First-principles data

With a test of r²SCAN+U's magnetic order (no splitting calculated), we obtain for monoclinic LiVF5 (space group #15) (remark: not an altermagnet) a mean AM spin splitting at the HSE06 level of 0.000 eV.
Calculations on orthorhombic KNa2FeO3 (space group #62) with a test of r²SCAN's magnetic order (no splitting calculated) (remark: not an altermagnet) yield a mean AM spin splitting at the HSE06 level of 0.000 eV.
With a test of r²SCAN+U's magnetic order (no splitting calculated), we obtain for Sr2CrSbO6 (space group C2/m) (remark: not an altermagnet) a mean AM spin splitting at the HSE06 level of 0.000 eV.
Calculations on VO2(B) (space group C2/m) with a test of r²SCAN+U's magnetic order (no splitting calculated) (remark: not an altermagnet) yield a mean AM spin splitting at the HSE06 level of 0.000 eV.
With a test of r²SCAN+U's magnetic order (no splitting calculated), we obtain for Ba2CeMnO5 (space group Cmc21) (remark: not an altermagnet) a mean AM spin splitting at the HSE06 level of 0.000 eV.
With a test of r²SCAN's magnetic order (no splitting calculated), we obtain for orthorhombic Sr3Fe2O5 (space group #71) (remark: not an altermagnet) a mean AM spin splitting at the HSE06 level of 0.000 eV.
Calculations on orthorhombic iron dititanate (space group #63) with a test of r²SCAN+U's magnetic order (no splitting calculated) (remark: not an altermagnet) yield a mean AM spin splitting at the HSE06 level of 0.000 eV.
With a test of r²SCAN+U's magnetic order (no splitting calculated), we obtain for cubic ZrVF6 (space group #225) (remark: not an altermagnet) a mean AM spin splitting at the HSE06 level of 0.000 eV.